Task: estimate the DFT (PBEsol) result for sulfur substituting for bromine (site 2 of 2) in Ba$_{4}$GeBr$_{4}$ (space group P$\bar{4}$3m, No. 215) (12.5% S substitution).
Answer: net magnetic moment of the simulation cell (spin only) 1 μ_B and largest atomic spin magnetic moment 0.218 μ_B

Q: What does PBE+D3(BJ) give for a neutral Br vacancy in Hf2N2ClBr (space group R3m) (24-atom cell) (remark: doubtful)?
A: The net magnetic moment of the simulation cell (spin only) is 0.249 μ_B and the largest atomic spin magnetic moment is 0.036 μ_B.

Q: What does DFT (PBE) give for a neutral magnesium vacancy (site 3 of 3) in Mg$_{6}$CdZnO$_{8}$ (space group P4/mmm, No. 123) (32 atoms/cell) (remark: doubtful: the moment doesn't fit the electron count, so bands are partly filled on this k-mesh)?
A: The net magnetic moment of the simulation cell (spin only) is 1.688 μ_B and the largest atomic spin magnetic moment is 0.146 μ_B.

Task: estimate the PBE+D3(BJ) result for antimony substituting for molybdenum in 2H-MoSe$_{2}$ (1-in-8 doping, with +3% equibiaxial strain parallel to (0001)).
Answer: net magnetic moment of the simulation cell (spin only) 0.987 μ_B and largest atomic spin magnetic moment 0.236 μ_B

Task: estimate the DFT-LDA result for N substituting for O (4-fold site) in SnSiO4 (space group Cmmm) (25% N).
Answer: net magnetic moment of the simulation cell (spin only) 0.999 μ_B and largest atomic spin magnetic moment 0.308 μ_B

Task: estimate the DFT (PBE) result for a neutral mercury vacancy (site 1 of 3) in MgHg$_{3}$ZnTe$_{5}$ (space group Imm2, No. 44) (30 atoms/cell) (remark: doubtful: the moment doesn't fit the electron count, so bands are partly filled on this k-mesh).
Answer: net magnetic moment of the simulation cell (spin only) 0.580 μ_B and largest atomic spin magnetic moment 0.121 μ_B

Task: estimate the DFT (PBEsol) result for copper substituting for zinc (site 3 of 4) in MgZn$_{2}$O$_{3}$ (space group P3m1, No. 156) (25% Cu substitution) (remark: doubtful).
Answer: net magnetic moment of the simulation cell (spin only) 0.357 μ_B and largest atomic spin magnetic moment 0.204 μ_B

Q: What does DFT (PBE) give for a neutral carbon-on-sulfur antisite defect in CoC$_{2}$N$_{2}$S$_{2}$ (space group C2/m, No. 12) (28 atoms/cell)?
A: The net magnetic moment of the simulation cell (spin only) is 4 μ_B and the largest atomic spin magnetic moment is 1.449 μ_B.

Task: estimate the DFT (PBE) result for sulfur substituting for bromine in a sheet of Hf$_{2}$N$_{2}$IBr (1 of 4 replaced) (remark: doubtful: the moment doesn't fit the electron count, so bands are partly filled on this k-mesh).
Answer: net magnetic moment of the simulation cell (spin only) 0.556 μ_B and largest atomic spin magnetic moment 0.094 μ_B

Task: estimate the DFT-LDA result for a neutral antimony vacancy (next to 3 Al and 1 Ga) in Al$_{5}$GaAs$_{2}$Sb$_{4}$ (space group C2, No. 5) (36 atoms/cell) (remark: doubtful).
Answer: net magnetic moment of the simulation cell (spin only) 0.496 μ_B and largest atomic spin magnetic moment 0.040 μ_B

Task: estimate the DFT (PBEsol) result for C substituting for N in ScGa2AlN4 (space group P-42m) (25% C).
Answer: net magnetic moment of the simulation cell (spin only) 1 μ_B and largest atomic spin magnetic moment 0.344 μ_B

Q: What does r²SCAN+rVV10 give for a neutral hydrogen vacancy in manganite (HMnO$_{2}$) (32 atoms/cell)?
A: The net magnetic moment of the simulation cell (spin only) is 1 μ_B and the largest atomic spin magnetic moment is 3.234 μ_B.

Q: What does RPBE+D3 give for a neutral nitrogen vacancy (site 5 of 8) in ordered Ge$_{0.5}$Si$_{2.5}$N$_{4}$ (space group Pm, No. 6) (28 atoms/cell) (remark: doubtful)?
A: The net magnetic moment of the simulation cell (spin only) is 0.499 μ_B and the largest atomic spin magnetic moment is 0.073 μ_B.

Q: What does PBE+rVV10L give for Mo substituting for Sn in HfSnS4 (space group I-4) (1 in 5)?
A: The net magnetic moment of the simulation cell (spin only) is 2.002 μ_B and the largest atomic spin magnetic moment is 1.384 μ_B.

Q: What does WC give for sodium substituting for strontium in Sr$_{2}$LaFeO$_{6}$ (space group R$\bar{3}$, No. 148) (1 of 6 replaced)?
A: The net magnetic moment of the simulation cell (spin only) is 10 μ_B and the largest atomic spin magnetic moment is 2.421 μ_B.

Task: estimate the DFT (PBE) result for phosphorus substituting for oxygen (site 2 of 4) in Lu$_{2}$TaNbO$_{8}$ (space group P2, No. 3) (1 of 16 replaced).
Answer: net magnetic moment of the simulation cell (spin only) 1 μ_B and largest atomic spin magnetic moment 0.375 μ_B

Task: estimate the DFT (PBE) result for a neutral nitrogen vacancy (site 1 of 2) in orthorhombic MgSiN$_{2}$ (space group Pna2$_{1}$, No. 33) (32 atoms/cell).
Answer: net magnetic moment of the simulation cell (spin only) 0.999 μ_B and largest atomic spin magnetic moment 0.140 μ_B

Task: estimate the PBE+D3(BJ) result for phosphorus substituting for carbon in Ti$_{2}$CO$_{2}$ (space group I$\bar{4}$m2, No. 119) (1 of 5 replaced) (remark: doubtful).
Answer: net magnetic moment of the simulation cell (spin only) 0.398 μ_B and largest atomic spin magnetic moment 0.032 μ_B

Q: What does DFT (PBE) give for bismuth substituting for selenium (site 4 of 4) in CdMn$_{3}$Se$_{4}$ (space group P3m1, No. 156) (+2.4% equibiaxial strain parallel to (0001), Bi doping level 25%)?
A: The net magnetic moment of the simulation cell (spin only) is 14 μ_B and the largest atomic spin magnetic moment is 4.368 μ_B.

Task: estimate the DFT-LDA result for a neutral native silicon interstitial in CrSiTe$_{3}$ (space group R$\bar{3}$, No. 148) (30 atoms/cell).
Answer: net magnetic moment of the simulation cell (spin only) 17.91 μ_B and largest atomic spin magnetic moment 3.505 μ_B

Task: estimate the DFT (PBEsol) result for a neutral cadmium vacancy in CdZn$_{2}$O$_{3}$ (space group P6$_{3}$mc, No. 186) (36 atoms/cell) (remark: doubtful: the moment doesn't fit the electron count, so bands are partly filled on this k-mesh).
Answer: net magnetic moment of the simulation cell (spin only) 0.943 μ_B and largest atomic spin magnetic moment 0.169 μ_B

Task: estimate the MS2 result for a neutral phosphorus vacancy (site 2 of 5) in Al$_{6}$P$_{5}$As (space group P3m1, No. 156) (48 atoms/cell) (remark: doubtful: the moment doesn't fit the electron count, so bands are partly filled on this k-mesh).
Answer: net magnetic moment of the simulation cell (spin only) 0.778 μ_B and largest atomic spin magnetic moment 0.055 μ_B

Task: estimate the WC result for yttrium substituting for neodymium in LaNdH$_{6}$ (space group R$\bar{3}$m, No. 166) (1 of 4 replaced).
Answer: net magnetic moment of the simulation cell (spin only) 9.469 μ_B and largest atomic spin magnetic moment 3.190 μ_B

Q: What does r2SCAN meta-GGA give for silver substituting for zinc in ordered Mg$_{0.75}$Zn$_{0.25}$S (space group Pm$\bar{3}$m, No. 221) (1 of 4 replaced) (remark: doubtful)?
A: The net magnetic moment of the simulation cell (spin only) is 0.407 μ_B and the largest atomic spin magnetic moment is 0.072 μ_B.